Computed values

WC predicts that Ba<sub>3</sub>ZrTi<sub>2</sub>O<sub>9</sub> [No. 123] (ε<sub>biax</sub> = -3.6% in the (001) plane) has a hole mass (harmonic mean over directions) of 1.186 m_e.

PBE predicts that Mg<sub>4</sub>CdSe<sub>5</sub> [No. 160] has a hole mass (harmonic mean over directions) of 0.477 m_e.

r2SCAN predicts that Al<sub>3</sub>As<sub>2</sub>Sb [No. 156] (+1.5% biaxial (10-10) strain at constant perpendicular cell length) has a hole mass (harmonic mean over directions) of 0.250 m_e, an energy relative to the unstrained cell of 5.627 meV/atom and a mean in-plane stress, positive in tension of 2.328 GPa.

PBEsol gives Ga<sub>4</sub>AlAs<sub>5</sub> [No. 82] a hole mass (harmonic mean over directions) of 0.102 m_e.

PBEsol gives sidorenkite (Na<sub>3</sub>MnCPO<sub>7</sub>) (uniaxial [001] strain of -1%) (remark: doubtful) a hole mass (harmonic mean over directions) of 1.983 m_e.

r2SCAN predicts that Sc<sub>2</sub>In<sub>3</sub>AlN<sub>6</sub> [No. 6] (uniaxial [100] strain of -1%) (remark: doubtful) has a hole mass (harmonic mean over directions) of 0.706 m_e.

r2SCAN predicts that Pb<sub>2</sub>WTeO<sub>8</sub> [No. 82] has a hole mass (harmonic mean over directions) of 1.539 m_e.

As measured, ZnSe (zincblende, F-43m) has a hole mass of 0.6 m_e. r2SCAN predicts that ZnSe [No. 156] has a hole mass (harmonic mean over directions) of 0.291 m_e.